Simulation summary

* Mg₂(acetylenedicarboxylate)₂(dabco): the DFT code (rVV10) binding of NF3 22.4 kJ/mol, density 0.750 g/cm³, largest sphere that fits 6.92 Å, largest sphere that passes 5.7 Å
* Mg2(acetylenedicarboxylate)(bicyclopentanedicarboxylate)(pyrazine): PBE-D3 binding of NF3 16.2 kJ/mol, binding of CHF3 31.9 kJ/mol, density 0.703 g/cm³, largest sphere that passes 4.3 Å